PBEsol on HSE06 geometries gives the B<sub>Al</sub>–B<sub>Al</sub> complex in wurtzite AlN (space group P6<sub>3</sub>mc, hexagonal) (charge +1, spin 1/2, about C1 symmetry, nucleus: Al with 4 N at 1.88 to 1.93 Å, 4.29 Å from the atom with the most spin) an e²qQ/h of ²⁷Al of 2.41 MHz and a spin-up minus spin-down electron count in the atom's Voronoi cell of 0.014 electrons.

DD-PBE0 on HSE06 geometries predicts that the N<sub>O</sub>–Hf<sub>La</sub> complex in hexagonal La<sub>2</sub>O<sub>3</sub> (space group P-3m1, trigonal) (charge +1, spin 1/2, on the O site with 6 La at a mean 2.73 Å, about C1 symmetry, nucleus: O with 4 La at 2.36 to 2.48 Å, 4.88 Å from the atom with the most spin) (remark: this charge is never the stable one) has an isotropic ¹⁷O hyperfine constant A<sub>iso</sub> of -4.68 MHz, an electron–nuclear dipolar coupling constant T for ¹⁷O (A∥ = A<sub>iso</sub> + 2T) of -2.05 MHz, a ¹⁷O C<sub>Q</sub> of -0.69 MHz and a spin-up minus spin-down electron count in the atom's Voronoi cell of 0.012 electrons.

G0W0@ωB97X-D3(BJ)//ωB97X-D3(BJ) predicts that gaseous Cr(CO)4(CNMe) (name: tetracarbonyl(methyl isocyanide)chromium) (remark: not checked against measurements) has a BE of occupied level 13 (levels counted from the highest, degeneracies grouped) of 16.9 eV, a BE of occupied level 14 (levels counted from the highest, degeneracies grouped) of 17.9 eV, a BE of occupied level 15 (levels counted from the highest, degeneracies grouped) of 18.3 eV, a BE of occupied level 16 (levels counted from the highest, degeneracies grouped) of 18.9 eV, a BE of occupied level 17 (levels counted from the highest, degeneracies grouped) of 18.9 eV and a BE of occupied level 18 (levels counted from the highest, degeneracies grouped) of 25.4 eV.

RPBE//rev-vdW-DF2 gives the reaction Co(tmeda)Cl2* + Si* → Co(tmeda)Cl* + SiCl* on Si-terminated CoSi2(111) (tmeda: tetramethylethylenediamine) (remark: the barrier may be too low, as DFT didn't follow the whole path; a lower minimum lies just before the saddle) an E<sub>TS</sub> − E<sub>IS</sub>, with the reactants adsorbed separately as the initial state of 0.09 eV.

RPBE//rev-vdW-DF2 gives Cu–P(CH<sub>3</sub>)<sub>3</sub> bond scission in Cu(P(CH<sub>3</sub>)<sub>3</sub>)* on the Al/Cu-terminated (101) surface of θ-CuAl<sub>2</sub>, giving Cu* + P(CH<sub>3</sub>)<sub>3</sub>* an E<sub>TS</sub> − E<sub>IS</sub>, with the adsorbed reactant as initial state of 0.77 eV.

r2SCAN+rVV10 gives the reaction O-H* + SnCl4 → O-SnCl3* + HCl (first ligand exchange) on (101) surface of α-cristobalite SiO<sub>2</sub> with 4.9 Q³ silanols per nm² (1.63 nm² surface cell) (remark: not checked against measurements) an initial-state adsorption energy ΔE<sub>ads</sub> (negative if energetically favourable) of -0.66 eV, a reaction energy from separated reactants to separated products of 0.32 eV, a reaction energy ΔE at the best site sampled, with reactants and products at infinite separation of 0.20 eV, a reaction energy ΔE from non-interacting reactants to adsorbed products, desorption not included of -0.11 eV and an energy cost of releasing the product molecule from the surface into the gas phase of 0.43 eV.

r²SCAN predicts that the Ge<sub>Ga</sub>–As<sub>N</sub> complex in hexagonal GaN (charge +1, atom: As with 1 Ge at 2.24 Å and 3 Ga at 2.27 to 2.28 Å, part of the defect) has a ground-state Bader charge of As of -0.83 e.

HSE predicts that Cr<sub>In</sub> in c-In<sub>2</sub>O<sub>3</sub> (charge +2, spin 1/2, on the In site with 6 O at a mean 2.19 Å, about C2 symmetry, nucleus: In with 5 O at 2.14 to 2.17 Å, 3.47 Å from the atom with the most spin, mean of 2 alike) (remark: the isotropic part lacks core polarization) has a Fermi contact hyperfine parameter a of ¹¹⁵In of 39.1 MHz and an axial component of the ¹¹⁵In hyperfine tensor, (A∥ − a<sub>iso</sub>)/2 of 1.21 MHz.

DD-PBE0 on HSE06 geometries predicts that the V<sub>Ga</sub>–S<sub>P</sub> complex in zinc-blende GaP (charge -1, spin 1/2, about Cs symmetry, nucleus: Ga with 4 P at 2.37 to 2.41 Å, 2.37 Å from the atom with the most spin, mean of 2 alike) (remark: the isotropic part lacks core polarization) has a gallium-69 contact hyperfine constant of 25.8 MHz and a b(⁶⁹Ga) (axial hf term, A∥ = a + 2b) of 8.07 MHz.

ωB97M-V/SMD//B3LYP-D4 with no outer waters gives the aqueous [Hf(H<sub>3</sub>SiO<sub>4</sub>)<sub>2</sub>(OH)<sub>3</sub>(H<sub>2</sub>O)]⁻ ion (octahedral, singlet, ligand bound by 2 O, protonated at O ×6; ligand, in any protonation state: silicate) a minimum Wiberg bond index between Hf and the ligand's O atoms of 0.61, a highest Wiberg bond order from Hf to the ligand's O of 0.70, a WBI_min(Hf–OH) of 0.63, a WBI_max(Hf–OH) of 0.76 and a Wiberg index of the hafnium–water bond of 0.31.

r²SCAN gives aluminum diffusion via vacancies in cubic PtAl<sub>2</sub> (space group Fm-3m, cubic) (self-diffusion, X-rich limits taken at the pure elements or where vacancies form spontaneously, without other compounds of the system) (remark: this method missed its lab check; diffusion in real samples may be far faster) an activation energy for diffusion including vacancy formation in the platinum-rich limit of 2.06 eV and an activation energy for diffusion including vacancy formation in the aluminum-rich limit of 3.51 eV.

r2SCAN+rVV10 on rev-vdW-DF2 geometries gives an ordered monolayer of the amine C18H39N (R-NH2 → RNH2*, R = octadecyl) on unpassivated (010) face of β-Ga<sub>2</sub>O<sub>3</sub> (2-molecule cell, 2.91 molecules/nm²) (remark: not checked against measurements; the uncoated surface has a lower, rebuilt form; includes a rearrangement of the surface) an average reaction energy per adsorbate (uncoated surface and gas as reference, negative = favourable) of -3.19 eV.

B3LYP-D4/C-PCM predicts that the reaction intermediate for Si–N bond cleavage by OH⁻ in the SiBN cluster model SiF<sub>3</sub>-NHBH<sub>2</sub> in aqueous solution (3 further explicit waters, etchant at 1 mol/L, associative path; at this point: adduct) has a Si–N(leaving group) distance of 1.762 Å, a d(Si–O) of the new bond of 1.673 Å and an entering group–reaction centre–leaving group bond angle of 122 degrees.

HSE predicts that the Zr<sub>Hf</sub>–Zr<sub>Hf</sub> complex in m-HfO<sub>2</sub> (N↑ − N↓ equivalent to 0 μB at q = 0 and 1 μB at q = -1) (remark: from an extrapolated curve; such values missed their lab check) has a reorganization energy in charge state -1, from the optimized geometry of charge state 0 of 0.76 eV and a S<sub>HR</sub> in charge state -1, from the geometry of charge state 0 of 18.

LAK on r2SCAN geometries predicts that an O atom (bonded to 2 In and 2 Zn; 3.98 Å from the defect) at an O vacancy with one H 2.5 Å away (charge -1; as H on metal; the missing O was bonded to 2 In, 1 Ga and 1 Zn; the metals nearest to the vacant site are In at 1.8 Å, In at 1.9 Å, In at 2.7 Å, In at 3.3 Å and Ga at 3.6 Å) in amorphous In-Ga-Zn-O (In:Ga:Zn = 5:1:3) (remark: such values missed their lab check; a learned potential made the glass; it may ionize in a larger cell; metals trap two of the electrons, and in HSE06 such forms are almost never as stable as charge +1) has a ¹⁷O QCC (C_Q) of -1.76 MHz.

r2SCAN ΔSCF on r2SCAN+rVV10 geometries predicts that a Ga atom (in C2H7GaNO; bonded to O and N, and to 2 O of the surface) of the adsorbed product of the step O-Ga(NMe2)2* + H2O → O-Ga(NMe2)(OH)* + HNMe2 (earlier: Ga(NMe2)3 monomer binds at O-H and loses NMe2 as HNMe2) on amorphous InGaZnO<sub>4</sub> with 6.9 OH groups/nm² (θ = 0.86 nm⁻²) (remark: its lab check passed, but had no case like this; one small patch, and a learned potential made the glass; the surface is metastable, as it has a lower form; its calibration, in a metal, may not carry over; the product may have lower forms) has a binding energy E<sub>b</sub> of the gallium 2p3/2 level with respect to the vacuum level of the surface without adsorbates (calibrated to one measured line) of 1122.42 eV.

PBE0-D3(BJ)/SMD//B3LYP-D4 predicts that the conversion of NH<sub>2</sub>OH and SiH(OH)<sub>2</sub>(SiH<sub>3</sub>) to Si(OH)<sub>2</sub>(ONH<sub>2</sub>)(SiH<sub>3</sub>) and H<sub>2</sub> in an aqueous medium (purely implicit solvation in pure water, undissociated molecules at 1 M) (remark: checked against only a few measurements) has a change in Gibbs energy on reaction at 25 °C of -70.9 kJ mol⁻¹.

RPBE predicts that Al substitution for W at the (103)[010] symmetric tilt GB in C11b-type WSi<sub>2</sub> (1.00 nm² per solute atom) (remark: not checked against measurements) has a min E<sub>seg</sub> vs. substitutional solute in bulk WSi<sub>2</sub> (E<sub>seg</sub> < 0: segregation favored) of -0.90 eV.

r²SCAN predicts that cubic SrTiO<sub>3</sub>:F (Pm-3m) with F_O on 1.23% of O sites, 6.2×10²⁰ cm⁻³ (neutral dopants in a periodic supercell, undoped r2SCAN lattice parameters, without SOC) (remark: not checked against measurements; forms that distort the whole host were lower) has a free electrons per dopant of 1.

ωB97M-V//r2SCAN+rVV10 gives the etch step (*Ge)2GeF2 + Cl2(g) → (*Ge)GeClF2 + *GeCl (Cl2 breaking the Ge-Ge back bond; once the site has reacted with 1 F2) on Ge(111) whose top-layer Ge atoms each carry one F (surface unit cell of 1.25 nm²) (remark: r2SCAN+rVV10 missed its lab check on barriers; a lower path may exist; an adsorbed atom starts beneath the surface; its electronic state is in doubt) an intrinsic barrier from the adsorbed state of 1.45 eV, a TS energy relative to separated reactants of 1.22 eV and an overall barrier (largest rise from any state to a later one) of 1.45 eV.

PBEsol on rescaled r2SCAN geometries predicts that a substrate-free layer, 0.21 nm thick, parallel to the (11-20) plane of hexagonal Al<sub>3</sub>Ir (space group P6<sub>3</sub>/mmc, hexagonal) (conduction along [0001] at 300 K, thickness of 1 atomic plane) (remark: not checked against measurements; partly reconstructed from the ideal cut) has a conductance per unit width in the ballistic limit (Fermi energy shifted by -0.2 eV) of 2.00 G₀/nm, a conductance per unit width in the ballistic limit (Fermi energy shifted by -0.1 eV) of 2.85 G₀/nm, a conductance per unit width in the ballistic limit (Fermi energy shifted by +0.1 eV) of 1.97 G₀/nm and a conductance per unit width in the ballistic limit (Fermi energy shifted by +0.2 eV) of 2.06 G₀/nm.

DD-PBE0 on HSE06 geometries predicts that Ta on Si's site in zinc-blende SiGe (space group F-43m) (an ordered alloy, charge -1, spin 1, about Td symmetry, nucleus: Ta with 4 Ge at 2.52 Å, part of the defect and with the most spin) has a spin-up minus spin-down electron count in the atom's Voronoi cell of 1.263 electrons.

r2SCAN ΔSCF on r2SCAN+rVV10 geometries predicts that a surface O atom (bonded to Ru, and to Si of the adsorbate; 0.9 Å above the adsorbate-free surface's top heavy atom) beside the adsorbed product of the step Si2Cl6 → SiCl3* + SiCl3* (SiCl3 = trichlorosilyl) on O-precovered Ru(0001) (0.25 ML, hcp sites, 2×2) (θ = 0.99 nm⁻²) (remark: its lab check passed, but had no case like this; the product may have lower forms) has an O 1s BE (vs. E<sub>F</sub>, one-point calibration to experiment) of 530.20 eV.

LAK on r2SCAN geometries gives Al_Zn-doped MgZnO<sub>2</sub> (Pmc21) at 6.25% site fraction, 1.3×10²¹ Al/cm³ (ordered alloy, neutral dopants in a periodic supercell, undoped r2SCAN lattice parameters, without SOC) (remark: the same calculation in HSE06 missed its lab check) an optical mass for E ∥ a in the rigid-band model of the undoped crystal at matched electron density of 0.496 m_0, an optical mass for E ∥ b in the rigid-band model of the undoped crystal at matched electron density of 0.514 m_0 and a c-axis optical effective mass of the undoped host at the same electron density in the rigid-band approximation of 0.505 m_0.